Calculated properties

- Ag2Cs3F9 (P-3m1): r2SCAN shifted to the HSE06 gap n(0) 1.94, electronic dielectric constant 3.75, n(589 nm) 2.20, optical anisotropy Δn in the long-wavelength limit 0.046, birefringence Δn at 589 nm 0.099, Abbe's number 3.0
- MgSc5 (Cm): DFT-r2SCAN bulk modulus 53 GPa
- CuZn4 (Cm): DFT-r2SCAN ω_p 7.43 eV, v_F,rms 11.7 ×10⁵ m/s, ρ_0 × λ 11.0 ×10⁻¹⁶ Ω m², minimum plasma frequency 6.38 eV, Drude plasma energy (maximum over directions) 8.42 eV, resistivity–mean free path product along the best axis 8.76 ×10⁻¹⁶ Ω m²
- CuP2U (I4/mmm): DFT-r2SCAN reflectivity (450 nm) 49 %, reflectivity (550 nm) 50 %, reflectivity (633 nm) 51 %, reflectivity (650 nm) 52 %
- RbVO2(IO3)2 (P-1): DFT-r2SCAN average Rb Bader charge 0.91 e, average V Bader charge 2.26 e, average I Bader charge 2.70 e, average O Bader charge -1.07 e
- CaCl6CsY (P312): r2SCAN+rVV10 average Cs Bader charge 0.90 e, average Ca Bader charge 1.60 e, average Y Bader charge 2.19 e, average Cl Bader charge -0.78 e
- Ga2LaNi3 (P6/mmm): DFT-r2SCAN gallium 4s occupation number per atom 1.2, gallium 4s band centre (filled states only, Fermi level at zero) -7.14 eV, gallium 4p occupation number per atom 2.3, gallium 4p band centre (filled states only, Fermi level at zero) -3.41 eV
- O13Sc2Te5 (P-1): r2SCAN+rVV10 ΔE_hull 0.0 meV atom⁻¹, cohesive energy of the solid 4.75 eV/atom, density 5.56 g/cc, formation energy E_f calculated with spin–orbit coupling (SOC) -1.839 eV/atom